Calculated properties

r²SCAN+rVV10 run on a (001) superlattice of perovskite SrTiO3 and SrHfO3, 1 and 1 cation planes in turn, stress-free (remark: not checked against measurements) finished: total energy minus the combined energy of 0.5 SrTiO3 and 0.5 SrHfO3, each in the perovskite structure = 58.3 meV per formula unit